| Crystal | Symmetry | Case | Method | Remark | Result |
|---|---|---|---|---|---|
| H loss from AlH(CH$_{3}$)$_{2}$* to give Al(CH$_{3}$)$_{2}$* and H* on the Al-terminated (110) facet of Al$_{3}$Ti already carrying 15.0 F adatoms per nm² | - | simulation cell of 1.4 nm² in the surface plane | harmonic transition-state theory on optB88-vdW//rev-vdW-DF2 | the same calculation in rev-vdW-DF2 missed its lab check on clean surfaces' barriers; the surface itself rearranges; an adsorbed state may be short-lived; the layer has a lower arrangement that the search missed; the saddle has no imaginary mode on a rigid slab; may include a further rebuilding of the surface | decadic logarithm of the forward rate coefficient in s⁻¹ at 200 °C 10.8; decadic logarithm of the forward rate coefficient in s⁻¹ at 300 °C 11.1; decadic logarithm of the forward rate coefficient in s⁻¹ at 400 °C 11.3 |
| atomic Cu adsorbed on Al/Cu-terminated θ-CuAl2(101) | - | - | r2SCAN+rVV10//rev-vdW-DF2 | the same calculation in rev-vdW-DF2 missed its lab check | formation energy relative to Cu(s) -0.02 eV |
| Al$_{2}$O$_{3}$ (bulk) | R-3c | etch reaction 1/2 Al2O3(s) + 3 HCl(g) + N2H4(g) → AlCl3(N2H4)(g) + 1.5 H2O(g) | HSE06-D3(BJ)//r2SCAN+rVV10 | only r2SCAN+rVV10 has a lab check's verdict | overall reaction energy per removed atom -0.19 eV |
| a-InZnO (In:Zn = 2:1) | - | O atom (bonded to 2 In and 1 Zn at 1.87 to 2.13 Å), pristine, quenched model 3 | r2SCAN with semicore states | such values missed their lab check; a learned potential made the glass | C_Q (e²qQ/h) of ¹⁷O 4.58 MHz |
| IrSi | Pnma | MnP-type structure, axes b < a < c, in shear on (001) along [010], other stresses relaxed | DFT-PBEsol | - | shear component of the Cauchy stress at an imposed shear strain of 12.1% 13.1 GPa; shear component of the Cauchy stress at an imposed shear strain of 13% 12.6 GPa; shear component of the Cauchy stress at an imposed shear strain of 14% 12.1 GPa; shear component of the Cauchy stress at an imposed shear strain of 17.5% 11.5 GPa |
| breaking of the Ge-O bond in a cluster model of GeO$_{2}$, Ge(OH)$_{3}$-OGe(OH)$_{3}$, on reaction with F⁻ in the aqueous phase | - | etchant 1 mol dm⁻³, 1 additional explicit solvent water, associative mechanism | PBE0-D3(BJ)/SMD//B3LYP-D4 | this method missed its lab check; with so few waters the separated reactants lie too high, so the etchant seems too reactive | ΔG$_{RC}$ relative to isolated reactants (T = 25 °C) -38.1 kJ mol⁻¹; ΔG‡(TS1) vs. separated reactants (Ge–F formation, 25 °C) -21.3 kJ mol⁻¹; free energy of the adduct intermediate relative to the isolated reactants at 25 °C -41.1 kJ mol⁻¹; Gibbs free energy of TS2 (Ge–O bond cleavage) relative to the separated reactants at 25 °C 13.1 kJ mol⁻¹; ΔG of the product complex vs. separated reactants (25 °C) -34.3 kJ mol⁻¹ |
| bare (10$\bar{1}$0)-oriented β-Si$_{3}$N$_{4}$ surface | - | Si atom (in C3H9Si; bonded to 3 C, and to N of the surface) of reacted SiMe3Cl (split into C3H9Si (on N) and Cl (on Si)), surface coverage 0.76 nm⁻² | r2SCAN+rVV10 | other products may be lower | length of the shortest silicon–carbon bond 1.86 angstrom; d$_{max}$(Si–C) 1.88 angstrom; d(Si–N_surf) 1.80 angstrom; height above the topmost non-hydrogen atom of the adsorbate-free surface 1.8 angstrom |
| Ba$_{4}$Hf$_{3}$O$_{10}$ (Ruddlesden-Popper) | - | (001) film at -2% biaxial strain, space group Cmce, the ideal Ruddlesden-Popper cell's axes a ≤ b, single domain at 0 K and fixed strain | r2SCAN+rVV10 with PBEsol's Born charges and ε∞ | not checked against measurements | Tr(ε$_{static}$)/3 26.0; static relative permittivity along the film normal 27.2; static dielectric tensor component ε$_{aa}$ 25.5; ε$_{b}$(0) 25.5; static k value in the c direction 27.2 |
| H interstitial defect near the Al$_{2}$O$_{3}$–Al$_{0.25}$Ga$_{0.75}$N(0001) interface | - | a-Al$_{2}$O$_{3}$ on N-face Al$_{0.25}$Ga$_{0.75}$N(000$\bar{1}$), interface 2, 4.6 Å into the a-Al$_{2}$O$_{3}$, 1 O neighbours for q = +1, 2 Al for q = -1 | DFT-r2SCAN | one site in one model; one charge is only metastable; its depth differs with its charge; the same calculation in HSE06 missed its lab check | E(+1/0) − E$_{V}$, with E$_{V}$ of Al$_{0.25}$Ga$_{0.75}$N 4.10 eV |
| hydroxylated anatase TiO2(001), with 4.7 terminal OH per nm² | - | surface Ti atom (bonded to 6 O; 1.4 Å below the adsorbate-free surface's top heavy atom; one of 2 alike) beside intact adsorbed HfF4, coverage 0.78 per nm² | r2SCAN ΔSCF on r2SCAN+rVV10 geometries | its lab check passed, but had no case like this; the real surface's full reconstruction is left out; its calibration, in a metal, may not carry over; less sure for a transition metal in a compound | Ti 2p3/2 core ionization energy (relative to the vacuum level of the surface with no adsorbate, calibrated using one experimental peak) 463.42 eV |
| monoclinic HfO2 | P21/c | S on O's site next to Sc on Hf's site, charge 0, spin 1/2, on the O site with 3 Hf at a mean 2.08 Å, about C1 symmetry, nucleus: O with 2 Hf at 2.04 to 2.07 Å and 1 Sc at 2.25 Å, 2.35 Å from the atom with the most spin | PBEsol on HSE06 geometries | this charge is never the stable one | ¹⁷O isotropic hyperfine coupling constant -38.4 MHz; ¹⁷O anisotropic HFCC A$_{aniso}$ (A∥ = A$_{iso}$ + 2A_aniso) -40.6 MHz; ¹⁷O nuclear quadrupole coupling e²Qq/h -3.22 MHz; spin-up minus spin-down electron count in the atom's Voronoi cell 0.258 electrons |
| a-InGaO (In:Ga = 1:2) | - | O atom (neighbours Ga at 1.83 Å (which has 4 O), Ga at 1.84 Å (4 O), In at 2.16 Å (4 O); 3.11 Å from the defect) at an O vacancy holding one H (charge 0; as H on metal; the missing O was bonded to 1 In and 2 Ga; nearest metals Ga at 1.7 Å, In at 2.1 Å, Ga at 2.4 Å, In at 3.0 Å and Ga at 3.6 Å) | DFT-r2SCAN | not checked against measurements; a learned potential made the glass; it may ionize in a larger cell; this form is never the stable one in HSE06 | isotropic ¹⁷O hyperfine constant a$_{iso}$ -55.1 MHz; principal ¹⁷O hyperfine coupling constant of smallest magnitude -48.5 MHz; oxygen-17 principal hyperfine parameter A of intermediate magnitude -48.6 MHz; ¹⁷O HFC tensor principal value of greatest magnitude -68.0 MHz |